We ran PET-OMat-S (machine-learned potential) on AlB5As6 (Pm) and found that its volume per atom is 15.5 Å^3/atom.
We ran GGA-PBE on the (11-20) surface of La2ScAlO6 (R-3) (5.6 Å film) and found that its surface energy σ is 0.93 J m⁻².